W3Te5S [Cm]
functional: r2SCAN+rVV10
formation enthalpy: -0.21 eV per atom